DFT results

With DFT (r2SCAN), we obtain for TiPdGe (P$\bar{6}$2m, hexagonal) a formation energy from the elements of -0.70 eV atom⁻¹.
Calculations on Pr$_{3}$Mg$_{2}$Ga$_{9}$ (Immm, orthorhombic) with DFT (r2SCAN) yield a bulk modulus K of 70 GPa.
Calculations on BaPd$_{2}$S$_{4}$(001) surface (P2$_{1}$/m, monoclinic) with r2SCAN+rVV10 yield a surface energy σ of 0.78 J/m2.
Calculations on Bi$_{2}$O$_{3}$ (Pccn, orthorhombic) with hybrid DFT (HSE06) yield a calculated band gap of 3.19 eV. In the lab, Bi2O3 (phase not stated) shows a band gap of 2.8 eV (n-type electrode).